Simulation summary

At the GGA-PBEsol level, v(N)[0] (site 3 of 3) in La2 N6 P2 Sr1 (P-1) (pure-element reservoirs, 33-atom supercell) shows an E_form of 2.70 eV.
At the AM05 level, Sc(Ir)[0] in Ir2 Ni1 Sc3 Sn3 (P31m) (pure-element reservoirs, 27-atom supercell) (remark: doubtful: it includes the strain energy of another functional's geometry) shows an E_form of 1.78 eV.
At the r²SCAN level, a neutral La-on-Sb antisite in La4GaSb (C2/c) (24-atom cell, from the pure elements) shows an E_form of 3.47 eV.
At the vdW-DF-C09 level, Ir(W)[0] (site 2 of 2) in Ir1 Rh2 W1 (Amm2) (pure-element reservoirs, 32-atom supercell) (remark: doubtful: it includes the strain energy of another functional's geometry) shows an E_form of 1.64 eV.
According to MACE-MPA-0 (machine-learned potential), Ti(Ni)[0] in Ge1 Ni1 Ti1 (P4/nmm) (pure-element reservoirs, 24-atom supercell) has an E_form of 0.45 eV.
At the vdW-DF-C09 level, Sb(Zn)[0] in Cs2 K2 Sb2 Zn1 (R-3m) (pure-element reservoirs, 28-atom supercell) (remark: doubtful: it includes the strain energy of another functional's geometry) shows an E_form of 0.06 eV.
According to PET-OMat-S (machine-learned potential), v(Ta)[0] (next to 3 Al, 12 Mn and 1 Ta) in Al1 Cr1 Mn8 Ta2 (P3m1) (pure-element reservoirs, 36-atom supercell) has an E_form of 4.01 eV.
At the HSE level, Zn(Sc)[0] in Rh1 Sc2 Zn1 (Fm-3m) (pure-element reservoirs, 32-atom supercell) (remark: doubtful: it includes the strain energy of another functional's geometry) shows an E_form of 1.01 eV.
According to r2SCAN+SOC, v(Y)[0] in Ni3 Pt1 Si4 Y2 (P-4m2) (pure-element reservoirs, 30-atom supercell) (remark: doubtful: it includes the strain energy of another functional's geometry) has an E_form of 4.79 eV.
At the r2SCAN+rVV10 level, a neutral Ni-on-Sn antisite (site 2 of 2) in Ni3Ag3Sn2 (Pmm2) (32-atom cell, from the pure elements) shows an E_form of 1.08 eV.
At the GGA-PBEsol level, v(S)[0] (site 3 of 5) in Pt2 S7 Sn2 Te1 (Cm) (pure-element reservoirs, 24-atom supercell) shows an E_form of 1.62 eV.
According to r2SCAN+SOC, B(As)[0] in Al1 As4 B1 Ga2 (P-42m) (pure-element reservoirs, 64-atom supercell) (remark: doubtful: it includes the strain energy of another functional's geometry) has an E_form of 2.78 eV.